First-principles data

CsNaMoO4 in Cc
functional: HSE06 with spin-orbit coupling
Eg^dir − Eg (HSE06+SOC): 0.05 eV